Calculated properties

[DFT (LDA)] Ni₄La₂GeSb₃ [P-4m2, #115], Bi_Sb defect (4-fold site), 1 in 12: electronic density of states near the Fermi level (within about 0.4 eV) = 0.548 states/eV per atom
[DFT-PBEsol] Ga₇PdY₂ [P-4m2, #115], Cd_Ga defect (site 2 of 5), 1 in 28: electronic density of states near the Fermi level (within about 0.4 eV) = 0.301 states/eV per atom
[DFT-PBEsol] Ti₆CO₂ [Pnnm, #58], neutral V_C defect, 36-atom cell: electronic density of states near the Fermi level (within about 0.4 eV) = 0.731 states/eV per atom
[r²SCAN+SOC] W2Ru3Ir3 [P-6m2]: electronic density of states near the Fermi level (within about 0.4 eV) = 0.528 states/eV per atom